Computed values

crystal & symmetry & functional & remark & calculated bandgap energy [eV] \\
\hline
TmPtP & P$\bar{6}$m2, no. 187 & HSE & 4f levels left out & 0.0 \\
PbTh(PO$_{4}$)$_{2}$ & P$\bar{1}$, no. 2 & HSE & - & 6.1 \\
NaCuNiF$_{6}$ & P$\bar{3}$1c, no. 163 & r2SCAN+U & - & 1.5 \\
Ti$_{2}$Ni$_{2}$CuAl$_{5}$ & P4/mbm, no. 127 & r²SCAN & - & 0.0 \\
Ba$_{2}$(CN$_{2}$)BrCl & Cm, no. 8 & HSE & - & 5.1 \\
cuspidine-type Nd$_{4}$Al$_{2}$O$_{9}$ & - & HSE & 4f levels left out & 5.6 \\
Nb$_{2}$Ru$_{2}$SbAs & Pm, no. 6 & HSE & - & 0.9 \\
FeRh$_{2}$Se$_{4}$ & C2/m, no. 12 & GW (G0W0 from HSE06) & - & 0.8 \\
SrMg$_{2}$NiF$_{8}$ & Cmmm, no. 65 & HSE & - & 6.5 \\
Ga4SiSe7 & Pc & r2SCAN+rVV10 & - & 1.8 \\
β-distrontium silicate & P2$_{1}$/c, no. 14 & HSE & - & 6.3 \\
LaYCo$_{2}$Ge$_{2}$C & Cm, no. 8 & r²SCAN & - & 0.0 \\